Simulation summary

compound, functional, result
one As atom filling a monovacancy 4.7 Å beneath the Al(111) surface, rev-vdW-DF2, height of the arsenic atom over the uppermost atoms of the pristine surface -4.46 Å; As displacement from the ideal lattice site 0.24 Å; As–Al nearest-neighbour distance 2.71 Å; partial charge on As from Bader analysis -1.42 e; greatest distance moved by a host atom 0.08 Å
As_Mo defect 5.0 Å beneath the Si-terminated surface of tetragonal MoSi2(112), rev-vdW-DF2, height of the arsenic atom over the uppermost atoms of the pristine surface -4.67 Å; As displacement from the ideal lattice site 0.39 Å; As–Si nearest-neighbour distance 2.57 Å; As–Mo nearest-neighbour distance 2.90 Å; partial charge on As from Bader analysis -0.30 e; greatest distance moved by a host atom 0.38 Å